Simulation summary

- TaMoS3Se (space group Cm, No. 8), two-dimensional crystal, 1 layer: LDA N(E) within ~0.2 eV of EF 0.496 states/eV per atom
- L10 PtHg: SG4 N(E) within ~0.2 eV of EF 0.274 states/eV per atom, ⟨vF⟩ 10.28 10⁵ m/s
- Ir2PdSi2 (space group P4/mbm): BLYP N(E) within ~0.2 eV of EF 0.326 states/eV per atom
- Ca2LaZn3 (space group P4/mmm, No. 123), (110) face, 10.2 Å film: BEEF-vdW N(E) within ~0.2 eV of EF 0.961 states/eV per atom